Crystal	Case	Theory	Minimum center–ligand bond length r(Mo–F) [Å]	Longest Mo(center)–F(ligand) distance [Å]	Distance between Mo and N [Å]	Smallest angle between two Mo–F bonds at the same Mo atom [°]	Largest ∠F–Mo–F [°]	F-Mo-N bond angle (min.) [°]
gaseous MoF5(NiPr2)⁻	doublet, anion of: (diisopropylamido)pentafluoromolybdenum	ωB97X-D3(BJ)	1.886	1.945	1.943	86	177	90